Simulation summary

We ran DFT (r2SCAN) on FeHfSi₃ [Cmmm, orthorhombic] and found that its net spin moment is 0.0 μB per atom.
We ran r2SCAN+rVV10 on Al₃BiO₆ [R-3, rhombohedral] and found that its shear modulus is 53 GPa and its modulus of elasticity is 127 GPa.
We ran DFT (r2SCAN) on Cr₂V₂O₁₀BP [C2, monoclinic] and found that its V/N is 10 Å³/atom.
When Cu₂OsTi₈Te [P-1, triclinic] is calculated with HSE06+D3, the mass density is 7.60 g/cm3 and the ΔE vs. competing phases is 43 meV per atom.